## TiVMoCo [P4mm, tetragonal], (110) face, d_slab = 10.6 Å
PBEsol results
calculated VBM–CBM gap: 0.0 eV

## Hf4NbC2N3 [Cm], (010) surface, 4.5 Å film
HSE12s results
calculated VBM–CBM gap: 0.0 eV

## Ca₂Pd₂Al₄SiGe [Amm2, orthorhombic]
HSE06 results
calculated VBM–CBM gap: 0.0 eV

## Ta₄MoCr [P4/mmm, tetragonal], (110) face, d_slab = 11.2 Å
r2SCAN results
calculated VBM–CBM gap: 0.0 eV